V$_4$WSn (Cmmm, #65) by LDA (remark: doubtful: it includes the strain energy of another functional's geometry) → ΔE$_{mix}$ vs. Cmmm V$_5$Sn and Cmmm W$_5$Sn 74.20 meV per atom